First-principles data

r2SCAN+D3(BJ)-ATM predicts that a sheet of WMo3ReS10 (Cm) (1 layer) has a work function of 4.25 eV.
GAM predicts that the (010) surface of Hf5ZrRu6 (Cmmm) (20.5 Å film) has a work function of 4.12 eV.
HSE06 predicts that Al4MgPd5(110) surface (P4/mmm, No. 123) (8.6 Å thick film) has a work function of 4.63 eV.
r2SCAN gives Ru6V5Zn(010) surface (Cmmm, No. 65) (6.3 Å thick film) a work function of 4.96 eV.
vdW-DF-cx predicts that Al4GaIr(010) surface (I41/amd, No. 141) (10.5 Å thick film) has a work function of 4.36 eV.
PBEsol gives the (001) surface of MnGa12 (Im-3) (11.2 Å film) a work function of 4.15 eV.
HSE06 predicts that a film, in (110) orientation, of Ag3Al7 (slab thickness ca. 12 Å, Miller indices {551} in the underlying cubic lattice, In substitution at the outermost Al positions) has a work function of 3.99 eV.
PBEsol predicts that IrLaNi2(11-20) surface (R3m, No. 160) (4.2 Å thick film) has a work function of 4.20 eV.
r2SCAN predicts that the (10-10) surface of Zr6ZnSb2 (P-62m) (19.8 Å film) has a work function of 3.65 eV.
r2SCAN+SOC gives InPd2Y2(100) surface (P4/mbm, No. 127) (7.7 Å thick film) a work function of 3.12 eV.
r2SCAN gives Ge2Pd3SiTi3(10-10) surface (P-62m, No. 189) (11.3 Å thick film) a work function of 3.71 eV.
AM05 predicts that a (001) film of LaAuIn (about 12 Å thick (on the ordered crystal's own axes), with Ca for the outermost La) has a work function of 2.38 eV.